formula	case	theory	remark	standard-state Gibbs free energy change (25 °C) [kJ/mol]
aqueous conversion of [Y(C2H4NO2)(H2O)6]²⁺ (square antiprismatic, singlet, ligand bound by 1 amine N and 1 carboxyl O) to [Y(C2H4NO2)(H2O)7]²⁺ (tricapped trigonal prismatic, singlet, ligand bound by 1 amine N and 1 carboxyl O)	balanced by liquid water; ligand, in any protonation state: glycinate	ωB97M-V/SMD//B3LYP-D4 with 12 explicit outer waters and a learned potential's vibrations	not checked against measurements; unsure by about 10 kJ/mol	27.0
the aqueous conversion of [Sb(OH)3] (trigonal pyramidal, singlet) to [Sb(OH)3(H2O)] (seesaw, singlet)	balanced by liquid water	PBE0-D3(BJ)/SMD//B3LYP-D4 with no outer waters	not checked against measurements	11.5
aqueous conversion of [Mn(C3H4N2)(H2O)5]²⁺ (octahedral, sextet, ligand bound by 1 ring N, protonated at ring N) to [Mn(C3H4N2)(H2O)6]²⁺ (pentagonal bipyramidal, sextet, ligand bound by 1 ring N, protonated at ring N)	balanced by liquid water; ligand, in any protonation state: pyrazole	PBE0-D3(BJ)/SMD//B3LYP-D4 with no outer waters	not checked against measurements	28.5
the aqueous conversion of [Ni(C6H4O2)(OH)(H2O)3]⁻ (octahedral, triplet, ligand bound by 2 phenolic O) to [Ni(C6H4O2)(OH)(H2O)]⁻ (tetrahedral, triplet, ligand bound by 2 phenolic O)	balanced by liquid water; ligand, in any protonation state: catecholate	LC-ωPBE-D3(BJ)/SMD//B3LYP-D4 with no outer waters	not checked against measurements	-4.0
the aqueous conversion of [Zn(C6H5O7)(H2O)3]⁻ (octahedral, singlet, ligand bound by 1 alcohol OH and 2 carboxyl O, protonated at coordinated alcohol O) to [Zn(C6H5O7)(H2O)4]⁻ (octahedral, singlet, ligand bound by 1 alcohol OH and 1 carboxyl O, protonated at coordinated alcohol O)	balanced by liquid water; ligand, in any protonation state: citrate	PBE0-D3(BJ)/SMD//B3LYP-D4 with no outer waters	not checked against measurements	19.4
aqueous conversion of [Ba(C6H5O7)(H2O)5]⁻ (distorted dodecahedral, singlet, ligand bound by 1 alcohol OH and 2 carboxyl O, protonated at coordinated alcohol O) to [Ba(C6H5O7)(H2O)7]⁻ (capped square antiprismatic, singlet, ligand bound by 2 carboxyl O, protonated at alcohol O)	balanced by liquid water; ligand, in any protonation state: citrate	LC-ωPBE-D3(BJ)/SMD//B3LYP-D4 with no outer waters	not checked against measurements	38.6
aqueous conversion of [TaO(C2HO4)(C2O4)(H2O)2] (pentagonal bipyramidal, singlet, ligand bound by 4 carboxyl O, protonated at carboxyl O) to [Ta(C2O4)2(OH)(H2O)] (octahedral, singlet, ligand bound by 4 carboxyl O)	balanced by liquid water; ligand, in any protonation state: oxalate	LC-ωPBE-D3(BJ)/SMD//B3LYP-D4 with no outer waters	not checked against measurements	-3.5
aqueous conversion of [CoF2(OH)(H2O)3] (octahedral, singlet) to [CoF2(OH)(H2O)2] (trigonal bipyramidal, quintet)	balanced by liquid water	LC-ωPBE-D3(BJ)/SMD//B3LYP-D4 with no outer waters	not checked against measurements; a closed shell was kept, though an open one is lower	-19.7
the aqueous conversion of [MoO3Cl2(H2O)]²⁻ (distorted octahedral, singlet) to [MoO2Cl2(OH)2]²⁻ (octahedral, singlet)	balanced by liquid water	ωB97M-V/SMD//B3LYP-D4 with no outer waters	not checked against measurements	-2.7
aqueous conversion of [Ru(C10H12N2O8)(H2O)]⁻ (octahedral, doublet, ligand bound by 2 amine N and 3 carboxyl O) to [Ru(C10H12N2O8)(H2O)2]⁻ (octahedral, doublet, ligand bound by 2 amine N and 2 carboxyl O)	balanced by liquid water; ligand, in any protonation state: ethylenediaminetetraacetate	r2SCAN-D4/SMD//B3LYP-D4 with no outer waters	not checked against measurements	31.3
aqueous conversion of [Zn(C2H7NO)(H2O)4]²⁺ (octahedral, singlet, ligand bound by 1 alcohol OH and 1 amine N, protonated at coordinated alcohol O) to [Zn(C2H7NO)(H2O)3]²⁺ (trigonal bipyramidal, singlet, ligand bound by 1 alcohol OH and 1 amine N, protonated at coordinated alcohol O)	balanced by liquid water; ligand, in any protonation state: ethanolamine	r2SCAN-D4/SMD//B3LYP-D4 with no outer waters	not checked against measurements	12.2
aqueous conversion of [Cd(H3SiO4)(H2O)5]⁺ (octahedral, singlet, ligand bound by 1 O, protonated at O ×3) to [Cd(H3SiO4)(H2O)6]⁺ (pentagonal bipyramidal, singlet, ligand bound by 1 O, protonated at O ×3)	balanced by liquid water; ligand, in any protonation state: silicate	r2SCAN-D4/SMD//B3LYP-D4 with no outer waters	not checked against measurements	13.8